Simulation summary

Compound, System, Functional, Remark, φ_Bn at the interface where P points from the electrode into the film [eV], n-type Schottky barrier with polarisation pointing towards the interface [eV], Φ_p (P pointing away from the interface) [eV], Hole SBH at the interface on the head side of the polarization vector [eV]
wurtzite-type Al0.67Sc0.33N(0001) capacitor with Ti-terminated TiN(111) electrodes at zero bias, "8 cation planes thick, ordered alloy with zigzag chains of the rarer cation, rock-salt TiN strained to fit the film, abrupt single-domain model, with 1/3 H added for each outermost cation at its top interface, polarized away from the top interface", PBEsol on r2SCAN+rVV10 geometries, the same calculation in HSE06 missed its lab check; the electrode is strained by up to 5.6%, 0.59, 1.52, 2.35, 1.42
short-circuited ZrB2(0001)/HfO2(001)/ZrB2(0001) capacitor with a polar Pca2_1 film and Zr-terminated electrodes, "8 cation planes thick, AlB2-type ZrB2 strained to fit the film, abrupt single-domain model, polarization counted from cubic fluorite", PBEsol on r2SCAN+rVV10 geometries, the same calculation in HSE06 missed its lab check, 0.99, 0.38, 3.36, 3.97
a shorted capacitor of wurtzite Al0.67Sc0.33N (0001) between Mo(110) electrodes, "8 cation planes thick, ordered alloy with zigzag chains of the rarer cation, bcc Mo strained to fit the film, abrupt single-domain model, with Sc in place of all the outermost cations at its top interface, polarized toward the top interface", LDA on r2SCAN+rVV10 geometries, the same calculation in HSE06 missed its lab check, 0.74, 1.86, 2.11, 0.99
short-circuited TiN(111)/Hf0.5Zr0.5O2(001)/TiN(111) capacitor with a polar Pca2_1 film and N-terminated electrodes, "8 cation planes thick, ordered alloy, rock-salt TiN strained to fit the film, abrupt single-domain model, polarization counted from cubic fluorite, with 1/2 H added for each outermost cation at its top interface, polarized away from the top interface", TASK on r2SCAN+rVV10 geometries, the same calculation in HSE06 missed its lab check; an electrode reconstructed, 2.40, 4.84, 3.00, 0.56